Simulation summary

With RPBE on r2SCAN+rVV10 geometries, we obtain for (0001)-oriented wurtzite Al<sub>0.67</sub>Sc<sub>0.33</sub>N between shorted (111)-oriented platinum electrodes (8 cation planes thick, ordered alloy with zigzag chains of the rarer cation, fcc Pt strained to fit the film, abrupt single-domain model, polarized from bottom to top, with one added H atom in the top electrode, one per 55 Å², neutral cell) (remark: not checked against measurements) a formation energy of the added H, relative to H<sub>2</sub> at 0 K, uncorrected of 0.42 eV.
With r2SCAN+rVV10, we obtain for a ferroelectric o-phase (Pca21) Hf<sub>0.5</sub>Zr<sub>0.5</sub>O<sub>2</sub> (001) layer between two grounded Mo (110) contacts (8 cation planes, ordered alloy, bcc Mo in-plane strained to the film, abrupt interfaces and one domain, polarization from a cubic fluorite reference pointing toward the top interface, single H atom inserted between cation planes 3 and 4 from the bottom, one per 79 Å², neutral) (remark: not checked against measurements) a formation energy of the added H, relative to H<sub>2</sub> at 0 K, uncorrected of 1.22 eV, an electron donation from the defect to the bottom electrode (BE) atoms by Bader partitioning of 0.16, a number of electrons donated by the defect to the top electrode's own atoms (Bader analysis) of 0.09 and a Bader charge of the added H of 0.58 e.